Calculated properties

compound; space group; system; theory; remark; energy relative to the Fm-3m order [meV/atom]
Sr2FeOsO6; P4/mmm; P4/mmm order with 67% unlike pairs; DFT-PBE; doubtful: the reference from which the result counts may be unsound; -96.12